{"formula": "bare AlN(10-10)", "case": "surface N atom (bonded to 3 Al, and to W of the adsorbate; 0.1 Å above the adsorbate-free surface's top heavy atom) beside intact adsorbed WF6, coverage 1.08 per nm²", "xc": "r2SCAN+rVV10", "remark": "partly dissociated, with a bond stretched by over 18%; at best metastable, as a reacted form is lower", "d_min(N–Al) [Å]": 2.00, "maximum N–Al bond length [Å]": 2.07, "length of the N-W bond to the adsorbed species [Å]": 1.86}